DFT results

SnPbAl4O8 (Pm) / SevenNet-0+D3(BJ) (machine-learned potential) / shear modulus (VRH average) 33.51 GPa / VRH-averaged elastic modulus E 85.17 GPa / highest phonon frequency at q = 0 for the cell used in the calculation 867.8 cm-1 / formation energy referenced to the Ama2 phases of PbAl2O4 and SnAl2O4 -2.693 meV atom⁻¹ / Voigt-Reuss-Hill Poisson ratio ν_VRH 0.271 / speed of sound (longitudinal, polycrystalline) 4.771 km/s
V6BiSb3 (R3m) / PET-MAD-S 1.6 (machine-learned potential) / shear modulus (VRH average) 38.70 GPa / VRH-averaged elastic modulus E 104.0 GPa / highest phonon frequency at q = 0 for the cell used in the calculation 270.9 cm-1 / Voigt-Reuss-Hill Poisson ratio ν_VRH 0.343 / speed of sound (longitudinal, polycrystalline) 4.476 km/s / polycrystalline shear wave velocity 2.186 km/s
FeCoB (Pbcm) / MACE-MPA-0 (machine-learned potential) / shear modulus (VRH average) 146.1 GPa / VRH-averaged elastic modulus E 362.8 GPa / Voigt-Reuss-Hill Poisson ratio ν_VRH 0.241 / speed of sound (longitudinal, polycrystalline) 7.354 km/s / polycrystalline shear wave velocity 4.294 km/s / θD^el 687.5 K
W2MoSi6 (#12) / PET-MAD-S 1.6 (machine-learned potential) / shear modulus (VRH average) 173.0 GPa / VRH-averaged elastic modulus E 402.8 GPa / Voigt-Reuss-Hill Poisson ratio ν_VRH 0.164 / speed of sound (longitudinal, polycrystalline) 7.008 km/s / polycrystalline shear wave velocity 4.443 km/s / θD^el 614.0 K
CoPd2Ni (#47) / PET-OMat-S (machine-learned potential) / shear modulus (VRH average) 75.31 GPa / VRH-averaged elastic modulus E 194.9 GPa / Voigt-Reuss-Hill Poisson ratio ν_VRH 0.294 / speed of sound (longitudinal, polycrystalline) 4.986 km/s / polycrystalline shear wave velocity 2.693 km/s / θD^el 378.5 K
MgZnSiGeO6 (#146) / MACE-MPA-0 (machine-learned potential) / shear modulus (VRH average) 83.83 GPa / VRH-averaged elastic modulus E 216.4 GPa / C11 365.4 GPa / C12 139.9 GPa / C13 74.57 GPa / C33 274.5 GPa
Sc5InN6 (#12) / PET-OMat-S (machine-learned potential) / shear modulus (VRH average) 132.2 GPa / VRH-averaged elastic modulus E 320.3 GPa
ordered Mg0.75Cd0.25O (#221) / PBE+D3(BJ) / shear modulus (VRH average) 94.96 GPa / VRH-averaged elastic modulus E 234.1 GPa / formation energy referenced to the Fm-3m phases of CdO and MgO 126.4 meV atom⁻¹ / Voigt-Reuss-Hill Poisson ratio ν_VRH 0.233 / speed of sound (longitudinal, polycrystalline) 7.541 km/s / polycrystalline shear wave velocity 4.451 km/s
BaSrHf2O6 (Amm2) / DFT-PBEsol / shear modulus (VRH average) 95.75 GPa / VRH-averaged elastic modulus E 238.6 GPa / highest phonon frequency at q = 0 for the cell used in the calculation 787.4 cm-1 / Voigt-Reuss-Hill Poisson ratio ν_VRH 0.246 / speed of sound (longitudinal, polycrystalline) 5.950 km/s / polycrystalline shear wave velocity 3.454 km/s
ordered Sr0.75Ca0.25Pb3 (#229) / PET-OMAD-S (machine-learned potential) / shear modulus (VRH average) 15.66 GPa / VRH-averaged elastic modulus E 41.29 GPa / highest phonon frequency at q = 0 for the cell used in the calculation 135.4 cm-1 / Voigt-Reuss-Hill Poisson ratio ν_VRH 0.319 / speed of sound (longitudinal, polycrystalline) 2.463 km/s / polycrystalline shear wave velocity 1.271 km/s
Mg2TiSiO6 (R3) / DFT-PBEsol / shear modulus (VRH average) 118.8 GPa / VRH-averaged elastic modulus E 299.0 GPa / highest phonon frequency at q = 0 for the cell used in the calculation 805.5 cm-1 / formation energy referenced to the R3c phases of MgSiO3 and MgTiO3 -4.378 meV atom⁻¹ / Voigt-Reuss-Hill Poisson ratio ν_VRH 0.258 / speed of sound (longitudinal, polycrystalline) 9.618 km/s
ZrPtSi2 (#31) / MACE-MPA-0 (machine-learned potential) / shear modulus (VRH average) 44.47 GPa / VRH-averaged elastic modulus E 121.4 GPa